r²SCAN gives Mn4RuV (space group C2) a volumetric mass density of 7.54 g/cc. r²SCAN predicts that LaMg8Ir4 (space group I4/mmm) has a V_zz(La) of 4.17 ×10²¹ V/m², a lanthanum electric field gradient (EFG) asymmetry parameter of 0.00, an absolute value of the nuclear quadrupole coupling constant of lanthanum of 20.8 MHz and a highest nuclear quadrupole resonance frequency of lanthanum of 4.45 MHz. r2SCAN+rVV10 predicts that Tl2CeAg2Se4 (space group C2/m) has a Tl 6s orbital occupancy per atom of 1.9, a band center ε_6s − E_VBM of occupied Tl states of -4.53 eV, a Tl 6p orbital occupancy per atom of 1.0, an Ag 4d orbital occupancy per atom of 9.8, a band center ε_4d − E_VBM of occupied Ag states of -3.82 eV and a Ce 5d orbital occupancy per atom of 2.2. r²SCAN gives alpha-AlF6Li3 an Al 3p orbital occupancy per atom of 0.5, a band center ε_3p − E_VBM of occupied Al states of -2.93 eV, a F 2p orbital occupancy per atom of 5.8 and a band center ε_2p − E_VBM of occupied F states of -1.55 eV. r²SCAN predicts that MgSe4V2 (space group C2/m) has a magnetization of 0.32 T. r²SCAN predicts that the 99Ru Mössbauer spectrum of La2Ru3Ir (space group R-3m) has an isomer shift at Ru nuclei with respect to a metallic Ru absorber of 0.08 mm/s, an electric quadrupole interaction parameter eQV_zz for ruthenium of -0.46 mm/s, a V_zz(Ru) of -5.89 ×10²¹ V/m² and a ruthenium electric field gradient (EFG) asymmetry parameter of 0.22. r²SCAN gives As2CuLa (space group I4/mmm) a ΔE_f of -1.0 eV atom⁻¹. r²SCAN gives ScPd6As (space group P4/mmm) a R(450 nm) of 60 %, a R(550 nm) of 59 %, a R(633 nm) of 57 % and a R(650 nm) of 56 %. r2SCAN+U predicts that CrF7La (space group P21/c) has a valence-band effective DOS at 300 K of 1.2e+21 cm⁻³, a ΔE to next VB (same spin) of 0.00 eV and a splitting between the highest spin-up and highest spin-down valence states of 1.31 eV. r²SCAN gives Ga2PdSc5 (space group I4/mcm) a Bader volume averaged over Sc sites of 13.9 Å3, a Bader volume averaged over Pd sites of 38.7 Å3 and a Bader volume averaged over Ga sites of 28.4 Å3. r²SCAN gives Al2MoO4(TeO3)2 (space group Pnma) a calculated VBM–CBM gap of 3.4 eV. r2SCAN shifted to the HSE06 gap gives Cr2CsGaO8 (space group C2/m) a refractive index n (λ → ∞) of 1.96, an ion-clamped dielectric constant of 3.82, an index of refraction at 589 nm of 2.03, a long-wavelength birefringence of 0.043, a birefringence at 589 nm of 0.044 and an Abbe number (ν_d) of 17.